First-principles data

We ran DFT (r2SCAN) on BaTa<sub>2</sub>O<sub>6</sub> (P4/mmm) and found that its in-plane (ab) electron effective mass is 0.31 mₑ and its effective electron mass in the c direction is 20 mₑ.

We ran DFT (r2SCAN) on NiCr5S8 (P-1) and found that its main component V<sub>zz</sub> of the EFG tensor at Ni is -4.73 ×10²¹ V/m², its η of the EFG at Ni is 0.17, its Ni quadrupolar coupling constant C<sub>Q</sub> (absolute value) is 18.5 MHz and its highest Ni NQR frequency is 9.31 MHz.

When Ca<sub>3</sub>IrN<sub>3</sub> (Cmcm) is calculated with DFT (r2SCAN), the 11 component of the elastic stiffness tensor in Voigt notation is 201 GPa, the 12 component of the elastic stiffness tensor in Voigt notation is 67.9 GPa, the 13 component of the elastic stiffness tensor in Voigt notation is 44.6 GPa, the 22 component of the elastic stiffness tensor in Voigt notation is 157 GPa, the 23 component of the elastic stiffness tensor in Voigt notation is 38.7 GPa and the 33 component of the elastic stiffness tensor in Voigt notation is 229 GPa.

We ran DFT (r2SCAN) on Li<sub>4</sub>PmHo<sub>3</sub>Se<sub>8</sub> (R-3m) and found that its electron effective mass is 0.49 mₑ.

When La<sub>4</sub>RhSn<sub>8</sub> (Pmm2) is calculated with DFT (r2SCAN), the ω<sub>p</sub> is 3.22 eV, the root mean square (RMS) electron velocity on the Fermi surface is 4.75 ×10⁵ m/s, the resistivity–mean free path product (ρλ) is 24.1 ×10⁻¹⁶ Ω m², the min. plasma freq. is 1.50 eV, the max. plasma freq. is 4.07 eV and the resistivity–mean free path product along the best axis is 15.3 ×10⁻¹⁶ Ω m².

When WMoNi4 (Pmmm) is calculated with DFT (r2SCAN), the formation enthalpy is -0.04 eV atom⁻¹.

We ran DFT (r2SCAN) on Mg<sub>4</sub>PtSi<sub>2</sub> (R-3m) and found that its occupation n_5d per Pt atom is 9.3, its occupied Pt 5d band centre relative to E<sub>F</sub> is -3.65 eV, its occupation n_3p per Si atom is 4.2 and its occupied Si 3p band centre relative to E<sub>F</sub> is -2.49 eV.

When Mg<sub>4</sub>Pt<sub>2</sub>Ga<sub>3</sub> (C2/m) is calculated with DFT (r2SCAN), the L* is 83, the a* is -1, the b* is 5 and the C* value in CIELAB color space is 6.

When Sc<sub>3</sub>Ni<sub>2</sub>Cu<sub>3</sub> (P-62m) is calculated with DFT (r2SCAN), the 11 component of the elastic stiffness tensor in Voigt notation is 152 GPa, the 12 component of the elastic stiffness tensor in Voigt notation is 84.7 GPa, the 13 component of the elastic stiffness tensor in Voigt notation is 95.8 GPa, the 33 component of the elastic stiffness tensor in Voigt notation is 119 GPa and the 44 component of the elastic stiffness tensor in Voigt notation is 47.8 GPa.

When MnGa<sub>2</sub>I<sub>4</sub>Br<sub>4</sub> (C2/m) is calculated with r²SCAN+U+rVV10 shifted to the HSE06 gap, the E<sub>onset</sub> (direct absorption, α = 1/μm) is 3.49 eV, the computed onset energy in excess of the band gap E<sub>g</sub> is 0.10 eV, the E<sub>onset</sub> (direct absorption, α = 10/μm) is 4.15 eV, the direct absorption coefficient at 589 nm is 0.00 per μm and the ideal solar cell efficiency for a 0.5 μm thick absorber with direct absorption only is 1.3 %.

When Hf<sub>2</sub>ZrNi<sub>4</sub>Bi<sub>2</sub>Sb<sub>2</sub> (I-42m) is calculated with hybrid DFT (HSE06), the computed smallest direct gap is 1.21 eV, the computed band gap with SOC is 0.74 eV and the computed direct band gap with SOC is 1.12 eV.

We ran DFT (r2SCAN) on Sr2PdSi (Amm2) and found that its N(E<sub>F</sub>) is 0.53 per eV per atom.

We ran r²SCAN+rVV10 on KNaYCl<sub>5</sub> (C2/c) and found that its energy separation between the two highest valence bands is 0.05 eV.

We ran DFT (r2SCAN) on Ni<sub>6</sub>CuZn (P-6m2) and found that its Zn quadrupolar coupling constant C<sub>Q</sub> (absolute value) is 0.129 MHz and its highest Zn NQR frequency is 0.039 MHz.

We ran r²SCAN+rVV10 shifted to the HSE06 gap on In<sub>2</sub>S<sub>3</sub> (I4<sub>1</sub>md) and found that its n(E ⊥ c) at 589 nm is 2.27 and its refractive index n<sub>c</sub> at 589 nm is 2.31. Measurements on In2S3 (γ, P-3m1) find a refractive index of 2.84 (300 K, Sb-doped).

We ran DFT (r2SCAN) on Li<sub>2</sub>MgW<sub>2</sub>O<sub>8</sub> (P-1) and found that its cell volume per atom is 10.4 Å^3/atom.